Simulation summary

Compound & Space group & Method & Result \\
\hline
triclinic ZrW$_3$O$_8$ & P1 & PBEsol & electronic density of states near the Fermi level (within about 0.4 eV) 0.406 states/eV per atom \\
tetragonal Na$_2$Ca$_2$SbBi & P4mm & r2SCAN & lowest optical-branch frequency at the BZ center (negative for an imaginary mode) -42.50 cm^-1; direction-averaged optical dielectric constant 6.814; direction-averaged n(0) 2.610 \\